Relaxed structures from a DFT study of one H2 molecule in amorphous As2Se3

They can include metastable forms, forms that only their symmetry keeps from distorting, and reference structures, such as a clean host or a free molecule. Many lattices were held, and may come from another functional. Learned potentials proposed many of the starting structures, and made any amorphous part.

A cell of the film with one added H2 (42 As, 2 H and 63 Se atoms), relaxed in r2SCAN+rVV10:
107
Lattice="14.1079 -0.1771 -0.0477 -0.1862 14.6482 0.2747 -0.0532 0.2652 14.6009" pbc="T T T"
As 2.934 4.861 0.105
As 2.983 11.713 0.458
Se 4.659 9.985 0.732
As 9.638 6.178 0.926
As 10.567 12.567 0.86
Se 0.101 6.206 1.027
Se 2.338 6.977 1.128
Se 8.432 0.683 1.307
Se 2.506 0.49 1.463
As 12.274 0.774 1.502
As 4.59 1.763 1.491
Se 12.3 11.173 1.781
Se 6.31 6.411 2.035
Se 10.389 8.184 2.008
Se 8.598 11.535 1.983
Se 3.865 4.001 2.128
As 0.06 12.928 2.085
Se 5.408 13.343 2.166
Se 1.605 11.062 2.348
As 10.246 1.609 2.707
Se 13.468 2.451 2.77
As 7.663 13.655 3.139
As 6.975 8.444 3.152
As 7.597 5.167 3.737
As 12.027 7.431 3.668
Se 11.09 5.22 3.804
Se 4.815 9.481 3.847
As 0.979 1.24 3.978
As 4.104 13.454 4.197
Se 4.195 1.243 4.439
Se -0.175 13.661 4.392
Se 3.135 6.806 4.625
Se 10.154 14.521 4.574
H 9.57 11.705 4.702
As 1.845 4.779 5.05
H 9.048 11.26 4.999
As 6.524 1.742 5.099
Se 7.508 7.155 5.117
Se 6.063 4.121 5.283
Se 13.876 10.276 5.285
Se 10.936 8.634 5.473
As 12.198 4.467 5.836
Se 5.837 12.907 5.775
Se 0.007 6.118 5.979
As 2.081 10.636 6.048
Se 9.455 2.673 6.112
Se 5.202 9.359 6.14
Se 0.117 1.85 6.191
As 12.984 8.635 6.78
As 10.895 0.91 6.856
As 3.811 7.466 6.856
Se 3.022 4.134 7.019
As 4.577 14.174 7.449
Se 6.337 1.358 7.49
As 2.141 1.904 7.473
Se 10.96 5.742 7.488
As 10.92 11.531 7.556
Se 1.698 12.496 7.582
Se 2.049 8.931 7.738
Se 8.573 10.83 7.749
As 9.656 3.864 8.258
Se 9.074 14.216 8.323
Se 6.524 8.264 8.713
Se 12.097 9.812 8.719
As 8.92 8.721 8.812
As 13.712 4.056 8.939
Se 11.283 2.306 9.063
Se 5.116 12.758 9.328
Se 0.983 6.248 9.482
Se 12.722 14.041 9.461
Se 1.149 2.413 9.588
As 2.859 11.841 9.583
As 10.607 12.834 9.6
Se 6.112 4.422 10.375
Se 3.816 7.312 10.463
Se 1.954 13.823 10.683
Se 6.595 0.95 10.824
Se 9.322 6.012 10.755
As 6.068 8.054 11.041
Se 8.914 9.693 11.033
Se 12.737 4.299 11.132
As 13.891 12.659 11.053
As 8.636 2.186 11.293
As 4.036 5.106 11.451
As 7.616 13.581 11.6
As 0.552 5.886 11.797
Se 5.384 10.247 11.794
Se 13.709 7.89 12.025
Se 9.686 0.191 12.153
As 7.463 5.367 12.169
As 10.046 7.871 12.198
As 13.172 1.287 12.285
Se 1.146 2.494 13.021
As 3.734 9.174 13.279
Se 1.858 10.706 13.271
Se 13.36 13.616 13.252
Se 8.233 3.404 13.359
Se 9.909 11.578 13.466
As 2.554 0.659 13.59
Se 4.521 2.043 13.614
Se 4.941 5.822 13.593
Se 6.452 13.271 13.718
Se 8.354 7.803 13.922
Se 11.745 2.159 14.056
Se 11.493 5.843 14.142
As 12.85 7.854 14.271
As 7.573 11.237 14.285

A cell of the film with one added H2 (42 As, 2 H and 63 Se atoms), relaxed in r2SCAN+rVV10:
107
Lattice="14.1079 -0.1771 -0.0477 -0.1862 14.6482 0.2747 -0.0532 0.2652 14.6009" pbc="T T T"
As 3.006 4.707 0.085
As 3.135 11.654 0.384
Se 4.665 9.792 0.56
Se 0.085 6.056 0.798
As 9.714 6.274 0.756
As 10.754 12.579 0.866
Se 2.323 6.77 1.143
Se 8.482 0.678 1.348
Se 2.617 0.466 1.395
As 12.369 0.834 1.373
As 4.746 1.646 1.385
Se 12.481 11.152 1.72
Se 6.34 6.415 1.86
Se 10.557 8.227 1.865
As 0.239 12.911 2.002
Se 4.095 3.906 2.05
Se 8.818 11.57 2.098
Se 5.562 13.193 2.23
Se 1.761 11.042 2.295
As 10.357 1.598 2.657
Se 13.576 2.483 2.653
As 7.027 8.453 2.957
As 7.8 13.646 3.213
As 7.66 5.165 3.527
As 12.189 7.358 3.488
Se 11.138 5.188 3.597
Se 4.881 9.456 3.722
As 1.072 1.27 3.884
As 4.236 13.37 4.234
Se 4.285 1.189 4.32
Se -0.045 13.68 4.286
Se 3.098 6.836 4.524
Se 10.355 14.461 4.469
As 1.845 4.782 4.907
Se 7.68 7.168 4.885
As 6.58 1.78 5.044
Se 6.152 4.17 5.136
Se -0.075 10.465 5.204
Se 11.127 8.572 5.289
As 12.135 4.402 5.669
Se -0.031 6.036 5.884
Se 9.46 2.595 5.977
Se 5.282 9.29 6.011
As 2.2 10.733 6.008
Se 5.865 12.916 5.952
Se 0.121 1.837 6.075
As 13.157 8.632 6.644
As 10.86 0.833 6.813
Se 3.067 4.115 6.838
As 3.816 7.466 6.755
Se 8.768 10.528 7.184
Se 10.857 5.704 7.284
Se 6.255 1.548 7.437
As 2.11 1.94 7.392
As 11.003 11.473 7.365
As 4.478 14.405 7.391
Se 1.677 12.612 7.489
Se 2.161 9.025 7.696
As 9.564 3.826 8.105
Se 8.968 14.136 8.147
Se 6.577 8.136 8.538
Se 12.203 9.801 8.566
As 8.958 8.643 8.67
As 13.591 4.1 8.787
Se 11.157 2.284 8.996
H 7.142 11.343 9.07
Se 0.884 6.28 9.239
Se 1.041 2.49 9.448
As 10.431 12.698 9.423
H 6.614 11.6 9.535
Se 12.521 13.933 9.459
As 2.773 12.067 9.556
Se 4.73 13.57 9.62
Se 3.84 7.138 10.264
Se 6.222 4.368 10.384
Se 9.319 5.985 10.701
Se 1.619 13.845 10.705
Se 6.988 1.126 10.887
As 6.048 7.987 10.874
Se 8.839 9.717 10.859
Se 12.747 4.336 11.042
As 13.62 12.597 11.131
As 4.08 4.99 11.357
As 8.979 2.328 11.574
As 0.613 5.896 11.585
Se 5.242 10.148 11.595
As 7.893 13.688 11.683
Se 13.836 7.922 11.88
As 10.083 7.928 11.995
As 13.21 1.325 12.215
As 7.484 5.416 12.191
Se 9.888 0.254 12.42
Se 1.241 2.445 12.902
As 3.62 9.106 13.098
Se 1.86 10.774 13.209
Se 13.261 13.678 13.307
As 2.608 0.599 13.529
Se 4.599 1.947 13.505
Se 4.897 5.83 13.483
Se 10.009 11.585 13.498
Se 8.239 3.554 13.565
Se 6.576 13.233 13.717
Se 8.44 7.935 13.765
Se 11.511 5.944 13.9
Se 11.884 2.349 13.985
As 12.982 7.869 14.131
As 7.726 11.265 14.398

A cell of the film with one added H2 (42 As, 2 H and 63 Se atoms), relaxed in r2SCAN+rVV10:
107
Lattice="14.5359 -0.3876 0.4641 -0.3827 14.5631 0.4318 0.491 0.4593 14.5734" pbc="T T T"
Se 4.576 5.968 0.413
As 11.515 2.166 0.496
As 1.616 10.472 0.486
Se 1.323 1.67 0.641
As 2.357 14.27 0.841
As 7.281 1.153 1.218
Se 1.556 8.141 1.177
As 6.486 12.077 1.522
Se 8.749 12.944 1.473
Se 11.371 6.776 1.659
Se 5.904 2.947 2.07
As 5.889 8.606 2.07
As 12.735 8.688 2.341
Se 3.075 11.139 2.34
As 12.934 5.046 2.355
As 9.212 3.783 2.5
Se 1.876 4.892 2.511
Se 10.847 10.222 2.526
Se 7.662 7.032 2.569
Se 5.483 13.994 2.636
As 2.136 2.435 2.758
As 4.205 5.516 2.755
As 12.591 11.949 2.775
Se 8.777 1.47 3.092
Se 11.467 3.403 3.354
Se 6.635 10.516 3.388
Se 4.15 7.81 3.573
Se 11.566 13.867 3.742
Se 0.113 2.192 4.027
As 1.292 10.875 3.952
Se 0.701 13.175 4.486
Se 13.358 8.295 4.638
As 6.994 6.476 4.836
As 0.989 3.99 5.433
Se 8.763 4.951 5.435
As 11.363 7.146 5.382
Se 8.09 8.465 5.68
Se 9.309 11.418 5.68
As 4.873 12.462 5.74
Se 2.676 10.251 5.843
Se 6.789 13.961 5.857
Se 3.117 2.887 5.986
Se 12.435 5.064 6.049
As 12.122 13.904 6.106
Se 10.255 0.162 6.182
Se 1.11 6.972 6.474
As 11.549 11.516 6.546
As 1.22 13.571 6.78
Se 4.542 6.056 7.016
Se 3.548 14.049 7.017
Se 10.454 2.301 7.092
Se 5.897 11.002 7.415
As 7.877 12.427 7.36
Se 11.189 8.08 7.602
Se 8.336 5.437 7.695
As 1.64 11.33 7.708
As 8.782 7.847 7.884
Se 14.101 9.742 7.899
Se 14.408 3.2 7.986
As 13.694 5.513 8.037
Se 5.515 2.398 8.075
As 2.544 6.527 8.317
As 3.195 3.117 8.393
As 5.682 7.387 8.685
Se 3.585 8.683 8.899
Se 11.253 12.085 8.855
Se 1.778 1.211 9.12
As 10.412 1.954 9.498
Se 7.021 14.309 9.625
Se 11.355 4.162 9.795
As 12.781 10.393 9.787
As 7.853 10.857 10.149
As 6.405 1.703 10.194
Se 5.461 5.521 10.19
Se 8.415 3.077 10.303
H 12.743 7.135 10.554
Se 0.384 4.617 10.788
As 1.739 9.472 11.006
Se 14.3 11.917 10.954
As 1.034 2.313 11.184
H 12.915 7.374 11.243
Se 9.832 10.104 11.323
Se 8.835 6.576 11.524
Se 6.421 9.405 11.51
As 7.122 12.889 11.547
Se 3.258 11.342 11.551
As 3.932 0.637 11.666
Se 3.273 2.992 11.755
As 12.574 4.239 11.924
Se 12.489 13.107 11.87
Se 2.754 7.626 12.102
As 6.556 6.165 12.223
Se 9.182 13.805 12.361
Se 12.218 2.015 12.699
As 8.421 8.663 12.686
Se 6.741 3.886 12.95
Se 14.586 9.244 13.297
Se 1.678 14.212 13.362
Se 4.069 10.76 13.639
Se 5.261 0.688 13.705
As 0.999 7.653 13.802
As 12.045 11.813 13.885
As 9.516 12.105 14.016
As 5.04 3.993 14.674
Se 10.117 4.096 14.706
Se 13.821 4.217 14.914
Se 12.893 13.587 15.246

A cell of the film with one added H2 (42 As, 2 H and 63 Se atoms), relaxed in r2SCAN+rVV10:
107
Lattice="14.5359 -0.3876 0.4641 -0.3827 14.5631 0.4318 0.491 0.4593 14.5734" pbc="T T T"
Se 4.587 5.957 0.407
As 11.511 2.17 0.485
As 1.629 10.49 0.509
Se 1.301 1.666 0.638
As 2.317 14.256 0.811
As 7.267 1.135 1.194
Se 1.562 8.155 1.175
Se 8.738 12.933 1.397
As 6.48 12.049 1.486
Se 11.297 6.701 1.841
Se 5.879 2.916 2.059
As 5.892 8.589 2.068
As 12.924 4.987 2.424
As 12.692 8.636 2.359
Se 3.096 11.134 2.37
As 9.216 3.74 2.534
Se 1.883 4.882 2.495
Se 10.814 10.19 2.474
Se 7.656 7.011 2.58
Se 5.482 13.964 2.605
As 4.214 5.502 2.747
As 12.567 11.905 2.744
As 2.12 2.425 2.757
Se 8.756 1.422 3.078
Se 11.467 3.308 3.37
Se 6.655 10.505 3.366
Se 4.15 7.796 3.57
Se 11.551 13.824 3.718
Se 0.091 2.21 4.027
As 1.301 10.867 3.959
Se 0.676 13.163 4.477
Se 13.311 8.386 4.68
As 6.982 6.463 4.847
As 0.978 4.018 5.417
As 11.329 7.206 5.415
Se 8.763 4.953 5.452
Se 8.052 8.462 5.701
Se 9.301 11.407 5.692
As 4.887 12.477 5.727
Se 2.692 10.27 5.851
Se 6.791 13.982 5.888
Se 3.097 2.898 5.97
Se 12.413 5.116 6.045
As 12.129 13.87 6.075
Se 10.269 0.152 6.162
Se 1.109 7.007 6.447
As 11.546 11.491 6.547
As 1.214 13.582 6.761
Se 4.525 6.063 7.01
Se 3.539 14.069 6.978
Se 10.519 2.294 7.06
Se 5.891 11.02 7.414
As 7.884 12.433 7.379
Se 11.157 8.114 7.644
Se 8.326 5.436 7.712
As 1.651 11.353 7.71
As 8.749 7.851 7.907
Se 14.123 9.738 7.921
Se 14.414 3.255 7.985
As 13.691 5.567 8.02
Se 5.497 2.404 8.072
As 2.529 6.559 8.302
As 3.179 3.133 8.376
As 5.676 7.37 8.692
Se 3.597 8.703 8.889
Se 11.274 12.092 8.852
Se 1.755 1.232 9.107
As 10.453 1.936 9.457
Se 6.678 14.175 9.675
Se 11.329 4.161 9.773
As 12.799 10.406 9.798
As 6.343 1.696 10.206
Se 5.418 5.511 10.194
As 7.734 10.84 10.156
Se 8.414 2.985 10.284
Se 0.363 4.647 10.782
Se 14.314 11.952 10.938
As 1.794 9.538 11.002
As 1.005 2.338 11.171
Se 9.778 10.099 11.22
Se 8.82 6.532 11.464
As 3.898 0.673 11.643
Se 6.401 9.333 11.552
Se 3.345 11.378 11.568
As 7.043 12.834 11.625
Se 3.235 3.025 11.752
Se 12.501 13.14 11.85
As 12.554 4.272 11.898
Se 2.752 7.658 12.093
As 6.553 6.15 12.207
Se 9.152 13.791 12.256
As 8.46 8.627 12.638
Se 12.201 2.052 12.681
H 11.724 8.175 12.812
Se 6.742 3.873 12.939
H 11.291 7.724 13.223
Se 14.651 9.352 13.299
Se 1.636 14.235 13.325
Se 5.223 0.692 13.686
Se 4.091 10.772 13.673
As 0.988 7.717 13.783
As 12.027 11.81 13.831
As 9.5 12.109 13.932
As 5.034 3.982 14.658
Se 10.102 4.095 14.731
Se 13.803 4.233 14.928
Se 12.874 13.56 15.224

A cell of the film with one added H2 (42 As, 2 H and 63 Se atoms), relaxed in r2SCAN+rVV10:
107
Lattice="14.5359 -0.3876 0.4641 -0.3827 14.5631 0.4318 0.491 0.4593 14.5734" pbc="T T T"
Se 4.606 5.965 0.384
As 1.439 10.39 0.425
As 11.492 2.13 0.453
Se 1.274 1.716 0.643
As 2.279 14.297 0.823
Se 1.46 8.061 1.107
As 7.25 1.127 1.221
Se 11.349 6.754 1.533
As 6.478 12.084 1.521
Se 8.763 12.912 1.483
As 5.869 8.631 2.046
Se 5.892 2.937 2.069
As 12.7 8.672 2.232
Se 2.898 11.127 2.244
As 12.913 5.051 2.283
As 9.201 3.766 2.478
Se 1.851 4.947 2.472
Se 10.836 10.217 2.544
Se 7.693 7.11 2.554
As 2.099 2.5 2.744
As 4.186 5.532 2.717
As 12.642 11.886 2.713
Se 5.523 13.957 2.708
Se 8.774 1.455 3.069
Se 11.465 3.42 3.329
Se 6.433 10.557 3.419
Se 4.124 7.827 3.522
Se 11.712 13.86 3.671
Se 0.08 2.319 4.039
As 1.338 11.177 4.073
Se 13.413 8.214 4.481
Se 1.57 13.534 4.586
As 7.01 6.53 4.804
As 11.41 7.102 5.289
Se 8.789 5.006 5.392
As 1.13 3.962 5.493
Se 9.127 11.669 5.542
Se 8.027 8.524 5.735
Se 2.759 10.258 5.83
Se 10.36 0.231 6.027
Se 12.531 5.068 6.003
Se 3.045 2.537 6.101
As 12.181 13.809 6.053
As 4.798 12.731 6.227
Se 6.674 14.281 6.225
As 11.372 11.461 6.381
Se 1.13 7.08 6.491
Se 4.53 6.005 6.975
As 1.206 13.535 6.962
Se 10.628 2.31 7.058
As 7.977 12.654 7.429
Se 11.188 8.029 7.515
Se 13.93 9.798 7.551
Se 6.019 11.162 7.622
Se 8.342 5.409 7.658
As 1.533 11.185 7.656
As 8.798 7.812 7.881
Se 3.401 13.775 7.934
Se 14.491 3.292 8.026
As 13.729 5.593 8.016
Se 5.497 2.324 8.178
As 2.576 6.571 8.304
As 3.188 3.073 8.447
As 5.737 7.313 8.621
H 12.903 -0.001 8.736
H 13.349 0.6 8.713
Se 11.084 11.897 8.734
Se 3.694 8.687 8.86
Se 1.731 1.25 9.335
As 10.488 1.9 9.457
As 12.683 10.222 9.551
Se 11.354 4.13 9.747
Se 6.49 14.065 9.869
Se 5.5 5.458 10.139
As 7.853 10.876 10.21
As 6.364 1.681 10.322
Se 8.455 2.947 10.274
Se 0.32 4.747 10.8
Se 14.186 11.746 10.795
As 1.74 9.392 10.926
As 1.005 2.482 11.332
Se 6.383 9.329 11.402
Se 9.823 10.063 11.394
Se 8.841 6.554 11.52
Se 3.119 11.351 11.535
As 3.886 0.806 11.682
Se 3.259 3.176 11.811
As 7.08 12.748 11.786
Se 12.433 12.969 11.783
As 12.508 4.283 11.916
Se 2.838 7.606 12.051
As 6.555 6.124 12.184
Se 9.145 13.828 12.358
Se 12.2 2.031 12.646
As 8.35 8.621 12.673
Se 6.77 3.869 12.958
Se 14.517 9.032 13.147
Se 1.617 14.328 13.316
Se 3.925 10.747 13.616
Se 5.203 0.748 13.743
As 1.034 7.512 13.689
As 12.023 11.732 13.831
As 9.511 12.108 14.003
As 5.046 3.981 14.661
Se 10.091 4.055 14.681
Se 13.784 4.195 14.857
Se 12.945 13.501 15.167

A cell of the film with one added H2 (42 As, 2 H and 63 Se atoms), relaxed in r2SCAN+rVV10:
107
Lattice="14.5359 -0.3876 0.4641 -0.3827 14.5631 0.4318 0.491 0.4593 14.5734" pbc="T T T"
Se 4.579 5.974 0.429
As 11.499 2.189 0.497
As 1.618 10.514 0.513
Se 1.287 1.687 0.675
As 2.289 14.272 0.836
As 7.256 1.156 1.215
Se 1.55 8.181 1.182
Se 8.731 12.964 1.389
As 6.478 12.068 1.495
Se 11.277 6.719 1.833
Se 5.863 2.931 2.083
As 5.891 8.605 2.085
As 12.912 5.014 2.418
As 12.671 8.652 2.355
Se 3.091 11.154 2.372
Se 1.879 4.898 2.523
Se 10.794 10.207 2.465
As 9.21 3.761 2.552
Se 7.654 7.027 2.607
Se 5.489 13.974 2.634
As 2.116 2.441 2.791
As 4.209 5.521 2.769
As 12.549 11.916 2.752
Se 8.747 1.445 3.097
Se 11.465 3.335 3.379
Se 6.652 10.526 3.377
Se 4.147 7.818 3.587
Se 11.533 13.831 3.734
As 1.304 10.878 3.967
Se 0.088 2.228 4.062
Se 0.667 13.173 4.484
Se 13.292 8.408 4.678
As 6.971 6.476 4.87
As 0.976 4.04 5.447
As 11.314 7.227 5.426
Se 8.759 4.975 5.474
Se 8.018 8.483 5.741
Se 9.264 11.446 5.74
As 4.893 12.514 5.792
Se 2.698 10.294 5.861
Se 3.088 2.913 6.009
Se 6.774 14.045 5.963
Se 12.41 5.142 6.056
As 12.126 13.87 6.086
Se 10.274 0.182 6.158
Se 1.102 7.032 6.47
As 11.517 11.498 6.566
As 1.189 13.591 6.772
Se 4.515 6.065 7.032
Se 3.507 14.099 7.009
Se 10.547 2.317 7.065
As 7.89 12.505 7.449
Se 5.897 11.085 7.506
Se 8.321 5.444 7.736
Se 11.146 8.128 7.658
As 1.638 11.363 7.716
As 8.738 7.859 7.936
Se 14.105 9.759 7.919
Se 14.401 3.286 8.011
As 13.678 5.597 8.036
Se 5.484 2.394 8.117
As 2.521 6.577 8.322
As 3.172 3.149 8.415
As 5.673 7.379 8.705
Se 3.598 8.719 8.899
Se 11.266 12.109 8.873
Se 1.728 1.263 9.148
As 10.485 1.941 9.457
Se 11.307 4.181 9.784
As 12.791 10.424 9.806
Se 6.449 14.097 9.777
Se 5.42 5.52 10.209
As 7.736 10.86 10.202
As 6.318 1.695 10.26
Se 8.423 2.932 10.31
Se 0.331 4.685 10.8
Se 14.315 11.973 10.938
As 1.788 9.564 11.005
As 0.973 2.381 11.202
Se 9.784 10.096 11.251
Se 8.817 6.533 11.507
Se 6.394 9.321 11.552
Se 3.338 11.406 11.572
As 3.867 0.727 11.677
As 7.022 12.805 11.719
Se 3.198 3.075 11.793
As 12.521 4.295 11.917
Se 12.527 13.189 11.856
Se 2.737 7.683 12.102
As 6.542 6.156 12.229
Se 9.136 13.821 12.233
Se 12.179 2.071 12.692
H 11.892 8.009 12.735
As 8.449 8.632 12.666
H 11.442 7.437 12.908
Se 6.731 3.882 12.962
Se 14.645 9.387 13.303
Se 1.604 14.273 13.347
Se 5.195 0.724 13.718
Se 4.08 10.796 13.677
As 0.971 7.748 13.791
As 12.03 11.854 13.826
As 9.503 12.149 13.92
As 5.021 3.996 14.679
Se 10.089 4.112 14.749
Se 13.788 4.255 14.927
Se 12.866 13.59 15.242

A cell of the film with one added H2 (42 As, 2 H and 63 Se atoms), relaxed in r2SCAN+rVV10:
107
Lattice="14.5359 -0.3876 0.4641 -0.3827 14.5631 0.4318 0.491 0.4593 14.5734" pbc="T T T"
Se 4.532 5.914 0.415
As 11.472 2.133 0.478
As 1.59 10.436 0.491
Se 1.264 1.614 0.64
As 2.289 14.208 0.832
As 7.238 1.096 1.205
Se 1.534 8.107 1.178
As 6.448 12.01 1.513
Se 8.712 12.874 1.459
Se 11.297 6.698 1.759
Se 5.853 2.881 2.063
As 5.845 8.544 2.073
Se 3.065 11.087 2.346
As 12.895 4.97 2.387
As 12.685 8.617 2.356
As 9.182 3.719 2.519
Se 1.834 4.83 2.503
Se 10.798 10.154 2.509
Se 7.614 6.964 2.567
Se 5.443 13.931 2.618
As 2.083 2.373 2.759
As 4.164 5.454 2.755
As 12.546 11.878 2.776
Se 8.734 1.401 3.081
Se 11.435 3.31 3.362
Se 6.612 10.453 3.382
Se 4.113 7.747 3.584
Se 11.521 13.791 3.75
As 1.277 10.82 3.946
Se 14.601 1.755 4.506
Se 0.664 13.116 4.469
Se 13.304 8.303 4.667
As 6.95 6.412 4.836
As 0.944 3.961 5.424
Se 8.732 4.905 5.438
As 11.313 7.137 5.401
Se 8.032 8.413 5.674
Se 9.276 11.341 5.7
As 4.851 12.418 5.709
Se 2.66 10.215 5.841
Se 6.773 13.906 5.838
Se 3.078 2.871 5.972
Se 12.388 5.049 6.053
As 12.091 13.828 6.111
Se 10.231 0.105 6.189
Se 1.078 6.952 6.441
As 11.516 11.443 6.561
As 1.199 13.535 6.755
Se 4.5 6.013 7.005
Se 3.525 14.022 6.968
Se 10.45 2.247 7.09
Se 5.851 10.96 7.399
As 7.835 12.371 7.361
Se 11.134 8.058 7.624
Se 8.304 5.396 7.699
As 1.627 11.302 7.702
As 8.725 7.812 7.883
Se 14.093 9.7 7.91
Se 14.384 3.199 7.995
As 13.665 5.513 8.025
Se 5.473 2.339 8.056
As 2.498 6.501 8.292
As 3.162 3.078 8.381
As 5.638 7.316 8.693
Se 3.559 8.645 8.886
Se 11.229 12.017 8.871
Se 1.727 1.176 9.087
As 10.375 1.922 9.499
Se 7.014 14.273 9.615
Se 11.319 4.134 9.774
As 12.774 10.334 9.803
As 7.788 10.793 10.14
As 6.366 1.655 10.178
Se 5.355 5.46 10.195
Se 8.366 3.042 10.286
Se 0.357 4.578 10.788
As 1.741 9.46 11.001
Se 14.272 11.885 10.957
As 0.984 2.263 11.158
Se 9.787 10.037 11.272
Se 8.744 6.486 11.439
Se 3.286 11.308 11.55
As 7.08 12.841 11.53
Se 6.395 9.354 11.557
As 3.871 0.567 11.655
Se 3.221 2.923 11.749
As 12.543 4.225 11.897
Se 12.444 13.049 11.876
Se 2.715 7.591 12.097
As 6.488 6.104 12.206
Se 9.149 13.736 12.349
H 11.434 7.55 12.438
Se 12.165 2.007 12.678
As 8.419 8.568 12.651
Se 6.69 3.83 12.948
H 11.682 7.744 13.116
Se 14.608 9.275 13.303
Se 1.612 14.154 13.349
Se 5.196 0.62 13.698
Se 4.051 10.713 13.652
As 0.96 7.65 13.796
As 12.004 11.744 13.886
As 9.475 12.035 14.005
As 4.989 3.939 14.671
Se 10.073 4.067 14.719
Se 13.775 4.185 14.916
Se 12.847 13.519 15.248

A cell of the film with one added H2 (42 As, 2 H and 63 Se atoms), relaxed in r2SCAN+rVV10:
107
Lattice="14.5359 -0.3876 0.4641 -0.3827 14.5631 0.4318 0.491 0.4593 14.5734" pbc="T T T"
Se 4.612 5.983 0.393
As 1.614 10.487 0.513
Se 1.332 1.673 0.636
As 11.463 2.209 0.589
As 2.389 14.287 0.862
Se 1.546 8.15 1.187
As 7.312 1.192 1.264
As 6.481 12.108 1.496
Se 8.748 12.963 1.456
Se 11.322 6.69 1.857
As 5.91 8.607 2.049
Se 5.909 2.97 2.09
As 12.712 8.632 2.374
Se 3.092 11.152 2.356
Se 1.886 4.915 2.457
As 12.946 4.988 2.5
Se 10.839 10.197 2.494
Se 7.659 7.015 2.578
Se 5.484 14.021 2.628
As 2.129 2.462 2.749
As 4.213 5.536 2.733
As 12.595 11.909 2.738
As 9.26 3.752 2.774
Se 8.754 1.419 3.194
Se 6.659 10.531 3.348
Se 11.532 3.298 3.513
Se 4.151 7.833 3.541
Se 11.585 13.831 3.714
Se 0.096 2.241 4.011
As 1.308 10.874 3.961
Se 0.67 13.165 4.473
Se 13.344 8.379 4.691
As 7.002 6.527 4.868
As 0.97 4.063 5.397
As 11.351 7.232 5.444
Se 8.748 5.007 5.559
Se 8.123 8.547 5.59
Se 9.327 11.439 5.66
As 4.891 12.44 5.697
Se 6.806 13.939 5.841
Se 3.088 2.95 5.946
Se 2.691 10.282 5.865
Se 12.407 5.149 6.13
As 12.147 13.867 6.075
Se 10.296 0.155 6.163
Se 1.112 7.043 6.453
As 11.567 11.488 6.54
As 1.243 13.612 6.742
Se 3.576 14.085 6.91
Se 4.534 6.123 7.005
Se 10.649 2.279 7.071
Se 5.892 10.998 7.407
As 7.882 12.406 7.354
Se 11.178 8.194 7.649
As 1.664 11.392 7.72
Se 8.322 5.659 7.787
As 8.758 8.071 7.847
Se 14.135 9.789 7.919
Se 5.446 2.438 8.01
Se 14.444 3.285 7.984
As 13.734 5.6 8.07
As 2.533 6.577 8.302
As 3.13 3.13 8.355
As 5.662 7.402 8.717
Se 11.267 12.104 8.84
Se 3.565 8.716 8.929
Se 1.741 1.199 9.062
As 10.388 1.955 9.468
Se 6.992 14.308 9.574
Se 11.412 4.124 9.764
As 12.79 10.421 9.795
Se 8.329 3.134 9.994
As 6.365 1.715 10.097
Se 5.379 5.533 10.21
As 7.77 10.888 10.153
Se 0.391 4.565 10.829
As 1.718 9.518 11.022
Se 14.276 11.973 10.963
As 1.028 2.241 11.158
Se 8.774 6.654 11.341
Se 9.786 10.159 11.283
As 7.063 12.935 11.529
Se 6.381 9.454 11.575
Se 3.277 11.356 11.571
As 3.941 0.586 11.672
Se 3.255 2.93 11.745
Se 12.434 13.14 11.848
As 12.592 4.227 11.922
Se 2.691 7.647 12.11
As 6.555 6.161 12.198
H 9.808 4.378 12.307
Se 9.135 13.841 12.338
H 9.795 3.641 12.428
As 8.422 8.669 12.638
Se 12.204 2.04 12.802
Se 6.747 3.877 12.907
Se 14.577 9.328 13.323
Se 1.704 14.174 13.398
Se 5.284 0.686 13.697
Se 4.064 10.759 13.665
As 0.941 7.708 13.815
As 11.999 11.822 13.847
As 9.476 12.137 13.992
As 5.083 4.007 14.664
Se 10.082 4.228 14.987
Se 13.794 4.211 15.02
Se 12.883 13.566 15.221
